Simulation summary

[hybrid DFT (HSE06)] manganese dioxide (space group #227) (remark: not the ground state): net magnetic moment μ = 1.00 Bohr magnetons per atom
[HSEsol] copper(II) molybdate-III (remark: not the ground state): net magnetic moment μ = 0.17 Bohr magnetons per atom
[hybrid DFT (HSE06)] NbWCo4 (space group F-43m): net magnetic moment μ = 1.35 Bohr magnetons per atom
[DFT-PBEsol] L21 MnRu2Sn, (1 1 0)-oriented surface, slab thickness = 4.3 Å (remark: not the ground state): net magnetic moment μ = 0.58 Bohr magnetons per atom
[SCAN+rVV10] CoNi5Ga2 (space group #139): net magnetic moment μ = 0.39 Bohr magnetons per atom
[DFT (r2SCAN)] FeCo3Ni2 (space group #156), (11-20)-oriented surface, slab thickness = 3.7 Å: net magnetic moment μ = 1.76 Bohr magnetons per atom
[optPBE-vdW] La3Bi2Se, thin film exposing the (10-10) face, thickness ≈ 12 Å, indices referred to the ordered cell, Mo substituted for the outermost Bi: net magnetic moment μ = 0.08 Bohr magnetons per atom
[r2SCAN+D3(BJ)-ATM] MgVN2 (space group #166), (11-20)-oriented surface, slab thickness = 4.3 Å: net magnetic moment μ = 0.08 Bohr magnetons per atom
[hybrid DFT (HSE06)] IrCo (space group #166), (10-11)-oriented surface, slab thickness = 6.8 Å (remark: doubtful: the cells may be in different spin or electronic states, so their differences needn't come from the stated change): net magnetic moment μ = 1.05 Bohr magnetons per atom
[WC] L12 Fe3Ga: net magnetic moment μ = 1.73 Bohr magnetons per atom
[LDA+U] MnSeF (space group #156), 2D sheet, 3 monolayers: net magnetic moment μ = 1.36 Bohr magnetons per atom
[MVS] Zr2VCu3 (space group #166): net magnetic moment μ = 0.25 Bohr magnetons per atom
[HSE12s] Nb2Cu3Al (space group #194), (10-10)-oriented surface, slab thickness = 12.8 Å: net magnetic moment μ = 0.15 Bohr magnetons per atom
[DFT-PBEsol] TiVO4 (space group C2221), (110) surface, 4.6 Å film: net magnetic moment μ = 0.17 Bohr magnetons per atom
[r2SCAN+D3(BJ)] Zr3VS8 (space group #166), 2D sheet, 1-layer-thick film: net magnetic moment μ = 0.08 Bohr magnetons per atom
[DFT (r2SCAN)] CoZn8 (space group #189): net magnetic moment μ = 0.13 Bohr magnetons per atom